Simulation summary

- grain-boundary Cl in fcc Ag, S11 (113)[1-10] symmetric tilt boundary, one impurity atom per 0.70 nm²: DFT-r2SCAN (remark: this method missed its lab check) lowest segregation energy, referenced to a substitutional site in bulk Ag (negative values favour segregation) -0.20 eV